Simulation summary

compound & symmetry & functional & remark & energy of mixing from KCrF3 and KMgF3 in the C2/m structure [meV/atom] \\
\hline
potassium magnesium chromium fluoride K2MgCrF6 & I4/mmm, tetragonal & r2SCAN meta-GGA & doubtful: it includes the strain energy of another functional's geometry & 10.67 \\